DFT results

## tetragonal Fe2Ni (I4/mmm, No. 139), at 3 GPa
WC results
atomic volume: 11 Å3/atom

## cubic MoFe2Al (Fm-3m, No. 225)
MACE-MPA-0 (machine-learned potential) results
atomic volume: 13 Å3/atom

## In4ISe2S (Cm), at 4 GPa
LDA (VWN) results
DOS within ~0.2 eV of E_F: 0.389 states/eV per atom

## rhombohedral ordered Mg0.5Zn0.5Se (R3m, No. 160)
DFT-PBEsol results
E_f: -0.9 eV per atom

## rhombohedral ordered LaGa0.5In0.5O3 (R-3, No. 148)
MACE-MPA-0 (machine-learned potential) results
remark: without LO-TO splitting
highest-frequency Γ mode without LO–TO splitting: 629 cm^-1

## trigonal ordered AuGaS0.25Se1.75 (P3m1, No. 156)
MACE-MPA-0 (machine-learned potential) results
remark: doubtful: it includes the strain energy of another functional's geometry
E_f: -0.1 eV per atom

## cubic Nb6AlSb (Pm-3, No. 200)
DFT-PBEsol results
DOS within ~0.2 eV of E_F: 1.348 states/eV per atom

## monoclinic ordered W0.25Mo0.75O3 (Pm, No. 6), +1.5% biaxial strain in the (001) plane
DFT-PBE results
theoretical band-gap energy: 1.5 eV